AlBN₂ (P3m1) by HSE06@PBE => computed minimum direct band gap 6.270 eV
Cd5ZnSSe5 (Pm), +2.4% uniaxial strain along [010] by HSE06@PBE => computed minimum direct band gap 1.289 eV